According to DFT-HSE06, Al substituting for Zn (site 1 of 3) in Mg2Zn3Se2Te3 (Cm) (1 in 9) has a calculated largest energy gap near the Fermi level of 1.695 eV and a calculated energy of the lowest unoccupied state relative to the highest occupied state of 0.000 eV. According to GW (G0W0@r²SCAN), Al3CuAs2Se2 (No. 115) has a calculated largest energy gap near the Fermi level of 1.579 eV and a calculated energy of the lowest unoccupied state relative to the highest occupied state of 1.579 eV. According to AM05, a Cd-for-Ag substitution in AgNO3 (No. 18) (1/8 substitution) has a calculated largest energy gap near the Fermi level of 1.768 eV and a calculated energy of the lowest unoccupied state relative to the highest occupied state of 0.000 eV. At the DD-r²SCANH level, CuInW2O8 (P2) shows a calculated largest energy gap near the Fermi level of 1.602 eV and a calculated energy of the lowest unoccupied state relative to the highest occupied state of 1.602 eV. According to DFT-PBEsol, a neutral Sc vacancy defect (4-fold site) in CuSc4YS8 (No. 160) (supercell of 28 atoms) has a calculated largest energy gap near the Fermi level of 1.220 eV and a calculated energy of the lowest unoccupied state relative to the highest occupied state of 0.000 eV. At the DD-RSH-CAM level, Fe2BaB2O7 (No. 155) (remark: not the ground state) shows a calculated largest energy gap near the Fermi level of 7.215 eV, a calculated energy of the lowest unoccupied state relative to the highest occupied state of 7.215 eV and a largest single-site spin moment (m_max) of 4.237 μ_B. According to r²SCAN+D3(BJ)-ATM, ScAuOSe (P21) has a calculated largest energy gap near the Fermi level of 1.577 eV and a calculated energy of the lowest unoccupied state relative to the highest occupied state of 1.577 eV. According to DFT-HSE06, a neutral Sc vacancy defect in CuScCaSe3 (No. 11) (supercell of 24 atoms) has a calculated largest energy gap near the Fermi level of 1.275 eV and a calculated energy of the lowest unoccupied state relative to the highest occupied state of 0.000 eV. At the LAK level, an Ag-for-Sn substitution in ZrSnCl6 (No. 148) (1/4 substitution) shows a calculated largest energy gap near the Fermi level of 2.274 eV and a calculated energy of the lowest unoccupied state relative to the highest occupied state of 0.000 eV. According to DD-r²SCANH, a Fe-for-Mn substitution (site 2 of 2) in MnP4 (No. 9) (1/8 substitution) has a calculated largest energy gap near the Fermi level of 1.036 eV, a calculated energy of the lowest unoccupied state relative to the highest occupied state of 1.036 eV, a total spin moment per cell of 1 μ_B and a largest single-site spin moment (m_max) of 0.946 μ_B. Experiment gives undoped MnP4 (monoclinic 8-layer (8L), C2/c) a band gap of 0.28 eV (single crystal, thermal gap, twice the resistivity activation energy, resistivity vs temperature). At the DFT-HSE06 level, As substituting for Te in Pb7S6Te (R-3m) (1 in 4) shows a calculated largest energy gap near the Fermi level of 0.595 eV and a calculated energy of the lowest unoccupied state relative to the highest occupied state of 0.000 eV. At the RS-DDH level, a neutral As vacancy (8-fold site) in RbK3Cu2As2 (Pm) (32-atom cell) (remark: doubtful: a label or description may not fit the structure that was computed) shows a calculated largest energy gap near the Fermi level of 0.920 eV.